First-principles data

According to PW91, FeAg [P4/mmm] (remark: doubtful: it includes the strain energy of another functional's geometry) has a mixing energy relative to Ag and Fe in the Fm3̄m structure of 317.4 meV per atom. At the GGA-PBE level, FeAg3 [Pm-3m] (remark: not the ground state; doubtful: it includes the strain energy of another functional's geometry) shows a mixing energy relative to Ag and Fe in the Fm3̄m structure of 332.8 meV per atom.